[RPBE//rev-vdW-DF2] H2O adsorbed on Rh(100) (remark: the same calculation in rev-vdW-DF2 missed its lab check): adsorption energy, with more negative values meaning stronger binding = -0.12 eV
[DFT (LDA)] polar orthorhombic (Pca21) HfO2 with Sr on 3.12% of the cation sites and Nb on 6.25% of the cation sites, unstressed, one Hf29Nb2SrO64 SQS, uniform polarization inversion, SA-type oxygen displacement across the cation planes, Pbcm structure on the path (remark: not checked against measurements): switching barrier E_b = 150.5 meV per formula unit, E_reversed − E_initial (dopants fixed in place) = -0.6 meV per formula unit, P_s along c (ΔP/2) = 66.8 μC/cm²
[DFT-PBEsol] Nb at the Cu(111)/Ru(0001) coincidence interface, areal solute density 1/0.72 nm⁻², commensurate 13:12 surface cells, θ = 16.1°, ε(Ru) = -2.7%, -2.7% (remark: the same calculation in r2SCAN missed its lab check; an idealized interface, with no sites tried inside the Ru; the conductor would break within itself first): Rice-Wang change in cleavage work per impurity atom (negative when embrittling), impurity left on the Ru side of the cleaved interface = 0.55 eV
[rev-vdW-DF2] bare α-Al2O3(0001), band of the rock of CH3 bonded to N (the 2nd highest in wavenumber of 4 such; one mode per cell) at the reacting site after the step SiMe2(NMe2)2 → SiMe2(NMe2)* + NMe2*, 1.4 nm² cell (remark: not checked against measurements; other bonds also changed, which the equation doesn't show; the product may have lower forms): integrated IR absorption intensity per cell, polarised along the surface normal = 1.6 km/mol